Simulation summary

CuInSeS (space group Cc), (11-1) surface, ending in Cu over Se and, on the other side, ending in Se over In by r2SCAN => mean surface energy 0.46 J/m², mean tensile surface stress averaged over directions 0.2 N/m
Zn2V0.5P1.5O7 (space group C2/m), random alloy by HSE06 (remark: The cell didn't keep the structure that is given, since its atoms lie 0.31 Å (rms) from their sites, so its values are those of a distorted form) => calculated band gap 4.3 eV
orthorhombic tritantalum pentanitride, Cr on the Ta site (CrTa), site 8f at 0 0.13 0.56 by r2SCAN with HSE06 band edges => unpaired electrons (charge +1) 0.00, unpaired electrons (charge 0) 1, unpaired electrons (charge -1) 2, unpaired electrons (charge -2) 3
C1 F2 Sc2 (space group P3̄m1), F-site vacancy (VF), in the growth that favours it most by r2SCAN+rVV10 with HSE06 band edges => formation energy with Fermi level at valence band top (charge +1) -1.02 eV, formation energy with Fermi level at valence band top (charge 0) 0.82 eV
As1 S2 Sb2 (space group C2/m) by HSE06 => calculated layer band gap 1.57 eV
ternary skutterudite Rh2Ge3Se3 (space group R-3), (11-20) surface, ending in Se over Ge2Se2 and, on the other side, ending in Ge over Ge2Se2 by r2SCAN => mean surface energy 1.14 J/m², mean tensile surface stress averaged over directions 0.4 N/m
Al3 Ga1 P4 (space group P4̄3m), O on the P site (OP), in the growth that favours it most by r2SCAN with HSE06 band edges => formation energy with Fermi level at valence band top (charge +1) 1.05 eV, formation energy with Fermi level at valence band top (charge -1) 4.52 eV
pyrite-type magnesium dioxide, Mg-site vacancy (VMg) by r2SCAN with HSE06 band edges (remark: further charges may be stable) => unpaired electrons (charge +1) 3, unpaired electrons (charge 0) 2, unpaired electrons (charge -1) 1, unpaired electrons (charge -2) 0.00